Calculated properties

## Sn4PbSeTe4 (R3m, No. 160)
r²SCAN+rVV10 results
remark: doubtful: the gap is so narrow that the bands may be inverted
directional harmonic mean hole mass ⟨1/m_h*⟩⁻¹: 0.055 m_0

## LuNiF6 (R-3, No. 148), lattice fixed to that of LuRhF6
PET-OMat-S (machine-learned potential) results
lowest zone-centre optic mode frequency (negative when imaginary): 67.24 cm^-1